Compound	Method	Remark	E(substitutional Mn) − E(most stable Mn state there) [eV]	Relative energy of the substitutional Mn–vacancy pair on Cu sites, referenced to the most stable Mn state there [eV]
Mn diffusion along the Σ5 (001) twist grain boundary in fcc Cu	r2SCAN meta-GGA	this method missed its lab check	0.00	0.51